Simulation summary

At the rev-vdW-DF2 level, Hf₂PtS₄Se₂ (P3̄m1, no. 164) shows a calculated band-gap energy of 0.49 eV.
At the PBE0@PBE level, GeSi7 (Pm) shows a calculated band-gap energy of 1.71 eV.
According to HSE06@PBE, HfO2 (Pca21) (-1.2% biaxial strain in the (001) plane) has a calculated band-gap energy of 6.20 eV. Experimentally, unstrained HfO2 (phase not stated) has a band gap of 5.65 eV (indirect).
At the GGA-PBEsol level, Ba₂TaIrO₆ (P4/mmm, no. 123) ((001) biaxial strain, ε = +1.5%) shows a calculated band-gap energy of 0.00 eV.